Calculated properties

C2H5 bound to hydroxylated α-Al2O3(0001), areal density of bridging OH 15.3/nm², coverage 0.73 × 10¹⁴ cm⁻², molecular state by r2SCAN+rVV10 => net Bader charge on the adsorbate 0.02 e, vacuum level shift on adsorption -0.05 eV, magnitude of the adsorbate's Hirshfeld spin moment 0.94 μB
Hf(NMe2)4 adsorbed on fluorinated monoclinic ZrO2(-111), with 18.0 F per nm², coverage 0.75 × 10¹⁴ cm⁻², molecular state by r2SCAN+rVV10 (remark: the surface is metastable, as it has a lower form; a bond of the surface opens) => net Bader charge on the adsorbate 0.51 e, vacuum level shift on adsorption -1.97 eV
SiBr4 on clean Ir(111), coverage 0.98 × 10¹⁴ cm⁻², molecular state by r2SCAN+rVV10 (remark: at best metastable, as a reacted form is lower in r2SCAN+rVV10) => net Bader charge on the adsorbate -0.02 e, work function change on adsorption -0.24 eV
CHNH2 on the Si-terminated (110) surface of Mo3Si by rev-vdW-DF2 => net Bader charge on the adsorbate -0.95 e, work function change on adsorption (one adsorbate per 1.35 nm²) -0.47 eV, highest harmonic wavenumber of the adsorbate 3359 cm-1